At the r2SCAN level, tetragonal Co₂La₆N₉Sr₃ (No. 139) shows an average volume per atom of 18 A^3/atom.
At the PBE0 level, tetragonal BeCO₃ (No. 91) shows an average volume per atom of 10 A^3/atom.
At the r2SCAN level, Na7Co2O8 (Pm) shows an average volume per atom of 13 A^3/atom.
At the r2SCAN+rVV10 level, orthorhombic NbO₄Tl₃ (No. 44) shows an average volume per atom of 20 A^3/atom.
At the r2SCAN+U level, triclinic Li₃O₈V₅ (No. 1) shows an average volume per atom of 9 A^3/atom.
According to r2SCAN+rVV10, orthorhombic BaCl₃Li (No. 20) has an average volume per atom of 25 A^3/atom.
According to r2SCAN+rVV10, monoclinic BrFHg₄O₂ (No. 5) has an average volume per atom of 20 A^3/atom.
According to r2SCAN, rhombohedral Br₆Cs₂LiSc (No. 166) has an average volume per atom of 33 A^3/atom.